Relaxed structures from a DFT study of gaseous BMe2(hfac); name: (hexafluoroacetylacetonato)dimethylborane

They can include metastable forms and fragments. An ion may have rearranged or come apart. Learned potentials proposed many of the starting structures.

The neutral form of BMe2(hfac) (1 B, 7 C, 6 F, 7 H and 2 O atoms, singlet), relaxed in ωB97X-D3(BJ):
23
pbc="F F F"
B 0.927 0.909 0.248
C 0.719 1.144 1.811
H -0.088 0.529 2.247
H 1.645 0.913 2.363
H 0.474 2.2 2.013
C 2.043 1.714 -0.539
H 1.868 2.799 -0.463
H 2.076 1.455 -1.61
H 3.041 1.513 -0.115
F -3.606 -0.251 -1.076
C -2.722 0.754 -0.999
F -2.612 1.313 -2.209
F -3.2 1.669 -0.146
C -1.346 0.26 -0.517
O -0.465 1.163 -0.468
C -1.127 -1.088 -0.224
C 0.21 -1.451 -0.05
C 0.628 -2.932 -0.008
F -0.442 -3.74 0
F 1.371 -3.228 -1.082
F 1.349 -3.178 1.091
O 1.176 -0.641 0.021
H -1.92 -1.827 -0.288

The cation of BMe2(hfac) (1 B, 7 C, 6 F, 7 H and 2 O atoms, charge +1, doublet), relaxed in ωB97X-D3(BJ):
23
pbc="F F F"
B 0.767 0.776 0.289
C 1.006 1.413 1.865
H 0.221 0.847 2.398
H 2.012 1.161 2.216
H 0.813 2.49 1.862
C 1.95 1.64 -0.489
H 1.751 2.716 -0.451
H 1.83 1.255 -1.52
H 2.944 1.398 -0.098
F -3.587 -0.233 -1.387
C -2.792 0.754 -0.983
F -2.599 1.613 -1.98
F -3.349 1.383 0.051
C -1.427 0.185 -0.537
O -0.578 1.086 -0.186
C -1.146 -1.177 -0.511
C 0.131 -1.527 -0.085
C 0.621 -2.988 -0.001
F -0.325 -3.815 -0.438
F 1.713 -3.121 -0.748
F 0.908 -3.268 1.269
O 1.013 -0.663 0.278
H -1.878 -1.924 -0.815

The anion of BMe2(hfac) (1 B, 7 C, 6 F, 7 H and 2 O atoms, charge -1, doublet), relaxed in ωB97X-D3(BJ):
23
pbc="F F F"
B 0.912 0.858 0.11
C 0.658 1.037 1.704
H -0.156 0.391 2.077
H 1.567 0.784 2.28
H 0.388 2.08 1.948
C 2.088 1.768 -0.512
H 1.882 2.843 -0.364
H 2.202 1.594 -1.597
H 3.058 1.546 -0.033
F -3.661 -0.192 -0.852
C -2.718 0.784 -0.899
F -2.815 1.349 -2.133
F -3.122 1.748 -0.029
C -1.345 0.266 -0.601
O -0.392 1.186 -0.641
C -1.091 -1.079 -0.336
C 0.235 -1.468 -0.154
C 0.633 -2.895 0.069
F -0.429 -3.739 0.043
F 1.51 -3.351 -0.865
F 1.248 -3.091 1.266
O 1.248 -0.615 -0.176
H -1.899 -1.807 -0.305

The neutral form of BMe(hfac) (1 B, 6 C, 6 F, 4 H and 2 O atoms, doublet), relaxed in ωB97X-D3(BJ):
19
pbc="F F F"
B 0.692 1.05 0.695
C 1.492 2.161 1.435
H 1.344 3.151 0.982
H 2.569 1.927 1.388
H 1.226 2.203 2.502
F 0.131 0.99 -3.392
C -0.918 0.661 -2.612
F -1.572 -0.352 -3.207
F -1.739 1.728 -2.588
C -0.474 0.271 -1.231
O 0.195 1.264 -0.579
C -0.682 -0.961 -0.638
C -0.19 -1.163 0.638
C -0.308 -2.438 1.426
F -0.925 -2.237 2.606
F 0.902 -2.965 1.699
F -1.012 -3.357 0.741
O 0.486 -0.18 1.298
H -1.216 -1.752 -1.163

The cation of BMe(hfac) (1 B, 6 C, 6 F, 4 H and 2 O atoms, charge +1, singlet), relaxed in ωB97X-D3(BJ):
19
pbc="F F F"
B 0.715 1.06 0.707
C 1.503 2.149 1.438
H 1.28 3.154 1.052
H 2.583 1.968 1.282
H 1.332 2.116 2.525
F 0.136 1.019 -3.356
C -0.924 0.676 -2.632
F -1.55 -0.348 -3.203
F -1.753 1.709 -2.52
C -0.446 0.273 -1.219
O 0.193 1.219 -0.594
C -0.672 -0.974 -0.655
C -0.175 -1.15 0.628
C -0.336 -2.453 1.442
F -1.049 -2.182 2.53
F 0.869 -2.895 1.786
F -0.962 -3.367 0.707
O 0.467 -0.214 1.264
H -1.21 -1.761 -1.182

The anion of BMe(hfac) (1 B, 6 C, 6 F, 4 H and 2 O atoms, charge -1, singlet), relaxed in ωB97X-D3(BJ):
19
pbc="F F F"
B 0.686 1.038 0.697
C 1.508 2.164 1.447
H 1.293 3.166 1.046
H 2.589 1.979 1.315
H 1.312 2.154 2.531
F 0.118 1.027 -3.449
C -0.898 0.646 -2.593
F -1.553 -0.364 -3.225
F -1.75 1.734 -2.644
C -0.465 0.267 -1.258
O 0.223 1.302 -0.565
C -0.673 -0.944 -0.63
C -0.223 -1.179 0.653
C -0.334 -2.419 1.404
F -0.948 -2.298 2.634
F 0.871 -3.017 1.733
F -1.038 -3.367 0.728
O 0.489 -0.155 1.339
H -1.206 -1.734 -1.161
